Calculated properties

DFT-PBEsol run on As2BaPd2 (P2/m, monoclinic) finished: average DOS within approximately ±0.4 eV of the Fermi level = 0.444 states/eV per atom
RPBE run on fluorite-type nickel disilicide, neutral Va_Si, 24-atom simulation cell finished: average DOS within approximately ±0.4 eV of the Fermi level = 0.292 states/eV per atom